Relaxed structures from a DFT study of the recoil ejection of O from the surface of initially bare β-Si3N4(10-10), then modified (2 N replaced by 3 O: 0.8 per nm²)

They can include metastable forms, forms that only their symmetry keeps from distorting, and reference structures, such as a clean host or a free molecule. Many lattices were held, and may come from another functional. Learned potentials proposed many of the starting structures, and made any amorphous part.

A slab (12 H, 46 N, 3 O and 36 Si atoms), relaxed in r2SCAN with the first 48 atoms held:
97
Lattice="11.5584 0 0 -1.5723 11.451 0 0 0 21.9" pbc="T T F"
H 10.957 0.417 2
H 8.768 2.325 2
H 6.58 4.234 2
H 4.391 6.142 2
H 2.203 8.051 2
H 0.014 9.96 2
H 4.838 0.961 3.159
H 2.649 2.869 3.159
H 0.461 4.778 3.159
H 9.831 6.686 3.159
H 7.642 8.595 3.159
H 5.454 10.504 3.159
Si 10.872 0.317 3.477
Si 8.683 2.225 3.477
Si 6.495 4.134 3.477
Si 4.306 6.042 3.477
Si 2.118 7.951 3.477
Si -0.071 9.859 3.477
N 5.232 0.477 3.955
N 9.247 0.663 3.975
N 3.044 2.386 3.955
N 7.058 2.571 3.975
N 0.855 4.294 3.955
N 4.87 4.48 3.975
N 10.225 6.203 3.955
N 2.681 6.388 3.975
N 8.037 8.111 3.955
N 0.493 8.297 3.975
N 5.848 10.02 3.955
N 9.863 10.205 3.975
N 0.355 1.511 4.179
N 9.725 3.42 4.179
N 7.536 5.328 4.179
N 5.348 7.237 4.179
N 3.159 9.145 4.179
N 0.971 11.054 4.179
Si 1.998 1.187 4.629
Si -0.191 3.095 4.629
Si 9.18 5.003 4.629
Si 6.991 6.912 4.629
Si 4.803 8.82 4.629
Si 2.614 10.729 4.629
Si 6.138 1.516 4.997
Si 3.95 3.425 4.997
Si 1.761 5.333 4.997
Si -0.427 7.242 4.997
Si 8.943 9.15 4.997
Si 6.754 11.059 4.997
N 7.252 0.59 5.939
N 5.101 2.541 5.943
N 2.904 4.443 5.944
N 0.716 6.355 5.944
N 10.053 8.228 5.938
N 7.843 10.107 5.952
N 2.241 1.368 6.307
N -0.014 3.335 6.308
N 9.227 4.986 6.414
N 7.051 6.944 6.384
N 4.848 8.861 6.385
N 2.613 10.75 6.416
Si 1.109 2.349 7.146
Si 6.105 8.082 7.279
Si 3.27 0.496 7.401
Si 10.536 4.241 7.399
Si 8.342 6.18 7.364
Si 3.914 10.039 7.366
Si 7.323 0.595 7.719
Si 5.114 2.495 7.703
Si 2.93 4.462 7.661
Si 0.684 6.357 7.705
Si 10.06 8.288 7.718
Si 7.951 10.22 7.699
N 0.094 1.193 7.767
N 6.831 2.266 8.095
N 4.597 4.183 8.131
N 2.429 6.075 8.131
N 0.226 8.025 8.094
N 8.983 0.339 8.162
O 1.942 3.312 8.2
Si 7.974 3.438 8.212
Si 5.709 5.386 8.246
Si 3.481 7.33 8.246
O 6.944 9.052 8.238
Si 1.242 9.308 8.216
N 9.58 9.895 8.161
N 7.321 5.002 8.329
N 5.135 6.976 8.341
N 2.881 8.874 8.333
N 4.112 1.446 8.415
N 9.583 3.03 8.415
N -0.203 5.207 8.416
N 9.082 7.175 8.388
N 0.62 10.845 8.421
N 4.796 10.912 8.389
Si 10.217 1.398 8.683
Si -1.086 11.253 8.685
O 11.037 0.494 9.897

A slab (12 H, 46 N, 3 O and 36 Si atoms), relaxed in PBEsol with the first 48 atoms held:
97
Lattice="11.5584 0 0 -1.5723 11.451 0 0 0 21.9" pbc="T T F"
H 10.957 0.417 2
H 8.768 2.325 2
H 6.58 4.234 2
H 4.391 6.142 2
H 2.203 8.051 2
H 0.014 9.96 2
H 4.838 0.961 3.159
H 2.649 2.869 3.159
H 0.461 4.778 3.159
H 9.831 6.686 3.159
H 7.642 8.595 3.159
H 5.454 10.504 3.159
Si 10.872 0.317 3.477
Si 8.683 2.225 3.477
Si 6.495 4.134 3.477
Si 4.306 6.042 3.477
Si 2.118 7.951 3.477
Si -0.071 9.859 3.477
N 5.232 0.477 3.955
N 9.247 0.663 3.975
N 3.044 2.386 3.955
N 7.058 2.571 3.975
N 0.855 4.294 3.955
N 4.87 4.48 3.975
N 10.225 6.203 3.955
N 2.681 6.388 3.975
N 8.037 8.111 3.955
N 0.493 8.297 3.975
N 5.848 10.02 3.955
N 9.863 10.205 3.975
N 0.355 1.511 4.179
N 9.725 3.42 4.179
N 7.536 5.328 4.179
N 5.348 7.237 4.179
N 3.159 9.145 4.179
N 0.971 11.054 4.179
Si 1.998 1.187 4.629
Si -0.191 3.095 4.629
Si 9.18 5.003 4.629
Si 6.991 6.912 4.629
Si 4.803 8.82 4.629
Si 2.614 10.729 4.629
Si 6.138 1.516 4.997
Si 3.95 3.425 4.997
Si 1.761 5.333 4.997
Si -0.427 7.242 4.997
Si 8.943 9.15 4.997
Si 6.754 11.059 4.997
N 7.244 0.58 5.925
N 5.105 2.546 5.926
N 2.918 4.459 5.941
N 0.716 6.354 5.928
N 10.051 8.225 5.924
N 7.848 10.114 5.954
N 2.293 1.422 6.303
N 0.034 3.391 6.304
N 7.092 6.988 6.39
N 4.885 8.906 6.392
N 9.139 4.879 6.506
N 2.516 10.65 6.508
Si 1.174 2.421 7.152
Si 6.161 8.146 7.291
Si 8.373 6.263 7.423
Si 3.993 10.084 7.424
Si 3.29 0.591 7.465
Si 10.63 4.275 7.461
Si 7.386 0.699 7.698
Si 5.204 2.576 7.682
Si 2.987 4.528 7.66
Si 0.751 6.457 7.685
Si 10.156 8.366 7.696
Si 8.005 10.283 7.699
N 0.172 1.28 7.824
Si 8.119 3.607 7.934
Si 1.392 9.472 7.939
N 6.947 2.403 7.958
N 0.345 8.158 7.959
N 9.046 0.418 8.124
N 4.662 4.255 8.105
N 2.492 6.151 8.103
N 9.649 9.969 8.125
O 2 3.377 8.231
Si 5.775 5.461 8.286
Si 3.549 7.406 8.283
O 6.998 9.113 8.276
N 4.21 1.525 8.433
N 9.665 3.094 8.428
N 7.384 5.102 8.399
N -0.136 5.312 8.436
N 5.205 7.054 8.392
N 9.196 7.244 8.408
N 2.974 8.95 8.402
N 0.672 10.933 8.434
N 4.849 11.032 8.411
Si 10.271 1.469 8.712
Si -1.022 11.315 8.715
O 11.052 0.513 9.925

A slab (12 H, 46 N, 3 O and 36 Si atoms), relaxed in RPBE with the first 48 atoms held:
97
Lattice="11.5584 0 0 -1.5723 11.451 0 0 0 21.9" pbc="T T F"
H 10.957 0.417 2
H 8.768 2.325 2
H 6.58 4.234 2
H 4.391 6.142 2
H 2.203 8.051 2
H 0.014 9.96 2
H 4.838 0.961 3.159
H 2.649 2.869 3.159
H 0.461 4.778 3.159
H 9.831 6.686 3.159
H 7.642 8.595 3.159
H 5.454 10.504 3.159
Si 10.872 0.317 3.477
Si 8.683 2.225 3.477
Si 6.495 4.134 3.477
Si 4.306 6.042 3.477
Si 2.118 7.951 3.477
Si -0.071 9.859 3.477
N 5.232 0.477 3.955
N 9.247 0.663 3.975
N 3.044 2.386 3.955
N 7.058 2.571 3.975
N 0.855 4.294 3.955
N 4.87 4.48 3.975
N 10.225 6.203 3.955
N 2.681 6.388 3.975
N 8.037 8.111 3.955
N 0.493 8.297 3.975
N 5.848 10.02 3.955
N 9.863 10.205 3.975
N 0.355 1.511 4.179
N 9.725 3.42 4.179
N 7.536 5.328 4.179
N 5.348 7.237 4.179
N 3.159 9.145 4.179
N 0.971 11.054 4.179
Si 1.998 1.187 4.629
Si -0.191 3.095 4.629
Si 9.18 5.003 4.629
Si 6.991 6.912 4.629
Si 4.803 8.82 4.629
Si 2.614 10.729 4.629
Si 6.138 1.516 4.997
Si 3.95 3.425 4.997
Si 1.761 5.333 4.997
Si -0.427 7.242 4.997
Si 8.943 9.15 4.997
Si 6.754 11.059 4.997
N 7.253 0.592 5.96
N 5.104 2.546 5.962
N 2.909 4.449 5.965
N 0.719 6.359 5.963
N 10.055 8.23 5.96
N 7.847 10.113 5.975
N 2.23 1.355 6.329
N -0.026 3.324 6.33
N 9.208 4.967 6.445
N 7.038 6.927 6.414
N 4.833 8.847 6.414
N 2.596 10.729 6.446
Si 1.114 2.356 7.19
Si 6.112 8.092 7.327
Si 3.272 0.501 7.449
Si 10.54 4.245 7.447
Si 8.352 6.19 7.414
Si 3.922 10.05 7.414
Si 5.119 2.505 7.739
Si 2.94 4.476 7.7
Si 0.692 6.364 7.741
Si 7.966 10.24 7.74
Si 7.331 0.608 7.758
Si 10.071 8.299 7.757
N 0.114 1.218 7.888
N 6.84 2.285 8.145
N 0.242 8.038 8.145
N 8.995 0.361 8.22
N 4.611 4.198 8.189
N 2.44 6.091 8.189
N 9.599 9.911 8.22
O 1.949 3.32 8.267
Si 7.989 3.462 8.301
Si 5.727 5.41 8.339
Si 3.501 7.352 8.34
O 6.955 9.065 8.309
Si 1.262 9.327 8.302
N 4.116 1.454 8.484
N 9.602 3.055 8.532
N 7.348 5.034 8.461
N -0.197 5.213 8.485
N 5.165 7.011 8.468
N 9.093 7.185 8.462
N 2.908 8.905 8.463
N 0.64 10.868 8.535
N 4.803 10.925 8.462
Si 10.227 1.414 8.799
Si -1.072 11.265 8.8
O 11.031 0.489 10.039
